HISS predicts that P on C's site next to Ti on Si's site in 4H-SiC (space group P63mc) (on the quasi-cubic site of C and the quasi-cubic site of Si, net spin 0 μB at charge +1 and 1 μB at charge 0) (remark: such values missed their lab check) has a relaxation energy (charge +1, from the geometry of charge 0) of 0.43 eV, a Huang Rhys factor (charge +1, from the geometry of charge 0) of 6.4, an effective phonon energy (charge +1, along the +1/0 configuration coordinate) of 61 meV, a relaxation energy (charge 0, from the geometry of charge +1) of 0.44 eV, a Huang Rhys factor (charge 0, from the geometry of charge +1) of 6.6 and an effective phonon energy (charge 0, along the +1/0 configuration coordinate) of 60 meV. HSE06 gives a nearest-neighbor Sn_Hf–Ta_Hf pair in monoclinic hafnium(IV) oxide (net spin 1 μB at charge 0 and 0 μB at charge -1) (remark: one charge is never the lowest (negative U); such values missed their lab check) a relaxation energy (charge 0, from the geometry of charge -1) of 1.14 eV, a Huang Rhys factor (charge 0, from the geometry of charge -1) of 24, an effective phonon energy (charge 0, along the 0/-1 configuration coordinate) of 41 meV, a relaxation energy (charge -1, from the geometry of charge 0) of 1.03 eV, a Huang Rhys factor (charge -1, from the geometry of charge 0) of 21 and an effective phonon energy (charge -1, along the 0/-1 configuration coordinate) of 43 meV. DD-r2SCAN gives B_i in α-quartz silicon(IV) oxide (space group P3221) (net spin 0 μB at charge +1 and 1 μB at charge 0, in a metastable form at charge +1) (remark: one charge is never the lowest (negative U); such values missed their lab check) a relaxation energy (charge +1, from the geometry of charge 0) of 1.60 eV, a Huang Rhys factor (charge +1, from the geometry of charge 0) of 48, an effective phonon energy (charge +1, along the +1/0 configuration coordinate) of 28 meV, a relaxation energy (charge 0, from the geometry of charge +1) of 1.75 eV, a Huang Rhys factor (charge 0, from the geometry of charge +1) of 47 and an effective phonon energy (charge 0, along the +1/0 configuration coordinate) of 32 meV. HSE06 gives Ge on C's site next to Mg on C's site in C (space group Fd-3m) (net spin 1 μB at charge +1 and 0 μB at charge 0) (remark: it has rearranged away from the named sites; such values missed their lab check) a relaxation energy (charge +1, from the geometry of charge 0) of 0.12 eV, a Huang Rhys factor (charge +1, from the geometry of charge 0) of 2.5, an effective phonon energy (charge +1, along the +1/0 configuration coordinate) of 50 meV, a relaxation energy (charge 0, from the geometry of charge +1) of 0.20 eV, a Huang Rhys factor (charge 0, from the geometry of charge +1) of 3.1 and an effective phonon energy (charge 0, along the +1/0 configuration coordinate) of 64 meV. DD-r2SCAN predicts that Sr on Zr's site in monoclinic ZrO2 (space group P21/c) (net spin 0 μB at charge 0 and 1 μB at charge -1, in a metastable form at charge 0) (remark: a lower electronic state was found; one charge is never the lowest (negative U); such values missed their lab check) has a relaxation energy (charge 0, from the geometry of charge -1) of 2.25 eV, a Huang Rhys factor (charge 0, from the geometry of charge -1) of 39, an effective phonon energy (charge 0, along the 0/-1 configuration coordinate) of 55 meV and an effective phonon energy (charge -1, along the 0/-1 configuration coordinate) of 37 meV. DD-r2SCAN predicts that bismuth incorporated on the aluminum sublattice in sapphire (Al$_2$O$_3$) (total spin moment of 1 μB in the +1 charge state and 0 μB in the 0 charge state) (remark: such values missed their lab check) has a relaxation energy (charge +1, from the geometry of charge 0) of 1.23 eV, a Huang Rhys factor (charge +1, from the geometry of charge 0) of 25, an effective phonon energy (charge +1, along the +1/0 configuration coordinate) of 39 meV, a relaxation energy (charge 0, from the geometry of charge +1) of 1.34 eV, a Huang Rhys factor (charge 0, from the geometry of charge +1) of 27 and an effective phonon energy (charge 0, along the +1/0 configuration coordinate) of 40 meV. r2SCAN predicts that Se_O in monoclinic gallium sesquioxide (on the O site with 4 Ga neighbours at a mean 2.01 Å, net spin 0 μB at charge +6 and 1 μB at charge +5) (remark: it has rearranged away from the named sites; one charge is never the lowest (negative U); an unsure charge correction; from an extrapolated curve; such values missed their lab check) has a relaxation energy (charge +5, from the geometry of charge +6) of 1.94 eV and a Huang Rhys factor (charge +5, from the geometry of charge +6) of 57. DD-r2SCAN gives Sb_Cd in sphalerite-type cadmium(II) telluride (net spin 1 μB at charge +2 and 0 μB at charge +1) (remark: such values missed their lab check) a relaxation energy (charge +2, from the geometry of charge +1) of 0.21 eV, a Huang Rhys factor (charge +2, from the geometry of charge +1) of 16, an effective phonon energy (charge +2, along the +2/+1 configuration coordinate) of 12 meV, a relaxation energy (charge +1, from the geometry of charge +2) of 0.24 eV, a Huang Rhys factor (charge +1, from the geometry of charge +2) of 17 and an effective phonon energy (charge +1, along the +2/+1 configuration coordinate) of 13 meV. r2SCAN gives a nearest-neighbor B_Si–Si_i pair in elemental silicon-I (net spin 0 μB at charge +1 and 1 μB at charge 0) (remark: one charge is never the lowest (negative U); from an extrapolated curve; such values missed their lab check) a relaxation energy (charge 0, from the geometry of charge +1) of 0.54 eV and a Huang Rhys factor (charge 0, from the geometry of charge +1) of 26. DD-r2SCAN gives O on N's site next to interstitial O in beta-Si3N4 (space group P63/m) (on the N site with 3 Si neighbours at a mean 1.74 Å, net spin 1 μB at charge -2 and 0 μB at charge -3) (remark: one charge is never the lowest (negative U); such values missed their lab check) a relaxation energy (charge -2, from the geometry of charge -3) of 1.99 eV and a relaxation energy (charge -3, from the geometry of charge -2) of 1.90 eV. HISS gives a nearest-neighbor Ca_Al–H_i pair in wurtzite aluminium nitride (net spin 0 μB at charge 0 and 1 μB at charge -1, in a metastable form at charge -1) (remark: one charge is never the lowest (negative U); from an extrapolated curve; such values missed their lab check) a relaxation energy (charge -1, from the geometry of charge 0) of 1.98 eV. HSE06 gives Rh_Hf in HfZrO4 (hafnium zirconate) (space group Pc) (net spin 2 μB at charge +1 and 1 μB at charge 0) (remark: such values missed their lab check) a relaxation energy (charge +1, from the geometry of charge 0) of 0.92 eV, a Huang Rhys factor (charge +1, from the geometry of charge 0) of 26, an effective phonon energy (charge +1, along the +1/0 configuration coordinate) of 28 meV, a relaxation energy (charge 0, from the geometry of charge +1) of 0.99 eV, a Huang Rhys factor (charge 0, from the geometry of charge +1) of 29 and an effective phonon energy (charge 0, along the +1/0 configuration coordinate) of 28 meV. HSE06 gives a nearest-neighbor W_In–Va_Ga pair in InGaZnO4 (indium gallium zinc oxide) (space group P2/m) (with its cations ordered, on the In site with 6 O neighbours at a mean 2.19 Å, net spin 2 μB at charge +2 and 1 μB at charge +1) (remark: such values missed their lab check) a relaxation energy (charge +2, from the geometry of charge +1) of 0.84 eV, a Huang Rhys factor (charge +2, from the geometry of charge +1) of 29, an effective phonon energy (charge +2, along the +2/+1 configuration coordinate) of 23 meV, a relaxation energy (charge +1, from the geometry of charge +2) of 1.16 eV, a Huang Rhys factor (charge +1, from the geometry of charge +2) of 34 and an effective phonon energy (charge +1, along the +2/+1 configuration coordinate) of 29 meV. HSE06 gives Au on Si's site in zinc-blende SiGe (space group F-43m) (an ordered alloy, net spin 2 μB at charge +1 and 1 μB at charge 0) (remark: the spin is unsure; a lower electronic state was found; such values missed their lab check) a relaxation energy (charge +1, from the geometry of charge 0) of 0.12 eV, a Huang Rhys factor (charge +1, from the geometry of charge 0) of 8.3, an effective phonon energy (charge +1, along the +1/0 configuration coordinate) of 14 meV, a relaxation energy (charge 0, from the geometry of charge +1) of 0.12 eV, a Huang Rhys factor (charge 0, from the geometry of charge +1) of 8.3 and an effective phonon energy (charge 0, along the +1/0 configuration coordinate) of 14 meV. DD-r2SCAN gives Hg_Ti in rutile (titanium(IV) oxide) (net spin 0 μB at charge 0 and 1 μB at charge -1, in a metastable form at charge -1) (remark: one charge is never the lowest (negative U); depends on the cell's size; from an extrapolated curve; such values missed their lab check) a relaxation energy (charge -1, from the geometry of charge 0) of 0.63 eV and a Huang Rhys factor (charge -1, from the geometry of charge 0) of 12. r2SCAN predicts that a nearest-neighbor O_As–Va_Ga pair in cubic gallium monoarsenide (net spin 2 μB at charge 0 and 1 μB at charge -1) (remark: from an extrapolated curve; such values missed their lab check) has a relaxation energy (charge 0, from the geometry of charge -1) of 0.06 eV and a Huang Rhys factor (charge 0, from the geometry of charge -1) of 4.9.